{"formula": "ordered Hf₀.₅Zr₀.₅O₂", "sg": "Pc, no. 7", "case": "Ga dopant on a Hf site complexed with a Ti dopant on a Hf site, polar orthorhombic phase, Hf and Zr in alternate (001) planes, charge 0, spin 1/2, about C1 symmetry, nucleus: Ti with 7 O at 1.85 to 2.38 Å, part of the defect, 1.85 Å from the atom with the most spin", "xc": "HSE06", "remark": "transition-metal guests' couplings missed their lab check; a lower, rearranged state exists; much of the isotropic part may be the PAW potential's error; the orbital term is left out, and may be large", "⁴⁷Ti hyperfine matrix eigenvalue with the smallest absolute value [MHz]": 3.62, "intermediate-magnitude principal value of the ⁴⁷Ti hyperfine tensor [MHz]": 3.76, "⁴⁷Ti principal hyperfine coupling constant (largest in magnitude) [MHz]": 4.43, "core spin-polarisation contribution to the ⁴⁷Ti Fermi contact term [MHz]": -1.96}
{"formula": "rutile (O₂Ti)", "case": "Ir dopant on a Ti site, charge +1, spin 1, about D2h symmetry, nucleus: Ti with 6 O at 1.88 to 2.05 Å, 3.61 Å from the atom with the most spin, mean of 4 alike", "xc": "HSE06", "remark": "hardly checked against measurements for such a metal", "⁴⁷Ti hyperfine matrix eigenvalue with the smallest absolute value [MHz]": 0.03, "intermediate-magnitude principal value of the ⁴⁷Ti hyperfine tensor [MHz]": 0.07, "⁴⁷Ti principal hyperfine coupling constant (largest in magnitude) [MHz]": -0.78, "core spin-polarisation contribution to the ⁴⁷Ti Fermi contact term [MHz]": 0.08}
{"formula": "antiferrodistortive O₃SrTi", "case": "Re dopant on a Ti site, charge +2, spin 1/2, about C1 symmetry, nucleus: Ti with 6 O at 1.89 to 2.01 Å, 3.95 Å from the atom with the most spin", "xc": "HSE06", "remark": "hardly checked against measurements for such a metal; some of the distortion may be the host's own", "⁴⁷Ti hyperfine matrix eigenvalue with the smallest absolute value [MHz]": 0.96, "intermediate-magnitude principal value of the ⁴⁷Ti hyperfine tensor [MHz]": 1.02, "⁴⁷Ti principal hyperfine coupling constant (largest in magnitude) [MHz]": 1.53, "core spin-polarisation contribution to the ⁴⁷Ti Fermi contact term [MHz]": 0.56}